Q: What does hybrid DFT (HSE06) give for a neutral missing Fe atom in LiFePb2O6 (space group R3, #146) (supercell size: 40 atoms, reference: pure elements) (remark: doubtful: it includes the strain energy of another functional's geometry)?
A: The formation energy E_f is 8.17 eV.

Task: estimate the HSE12 result for ScNbGe (space group I4/mmm, #139).
Answer: calculated bandgap 0.00 eV